## In4Al3PAs6 in R3m, no. 160
r2SCAN meta-GGA results
unit-cell edge length a: 4.162 Å
c lattice constant: 71.63 Å